Calculated properties

solid In(C14H26N3)(Me)2 (C14H26N3 has SMILES CC(C)(C)NCc1ccc(CNC(C)(C)C)[n-]1), molecular crystal, P-1 symmetry, primitive-cell Z = 2, hypothetical structure with the Al analogue as template | rev-vdW-DF2 (remark: the real compound may be bridged, and far less volatile) | In-N bond length (avg.) 2.386 Å | In-C bond length (avg.) 2.182 Å | shortest intermolecular d(C···H) 2.39 Å | shortest H···H contact between neighboring molecules 2.19 Å | shortest C···C contact between neighboring molecules 3.47 Å | shortest intermolecular d(In···C) 4.36 Å
solid In(C7H13N2)(Me)2 (C7H13N2 has SMILES CN=C(C)C=C(C)[N-]C), molecular crystal, space group P21212, hypothetical packing copied from the Al analogue | rev-vdW-DF2 (remark: the real compound may be bridged, and far less volatile) | In-N bond length (avg.) 2.199 Å | In-C bond length (avg.) 2.181 Å | shortest H···H contact between neighboring molecules 2.15 Å | shortest C···C contact between neighboring molecules 3.49 Å | shortest intermolecular d(C···H) 2.92 Å